First-principles data

With the study of adsorption in HSE06 (starting from r2SCAN's structures), we obtain for the (100) surface of ZrNb3C4 (Pm-3m) a H adsorption energy (HSE06) of 0.023 eV.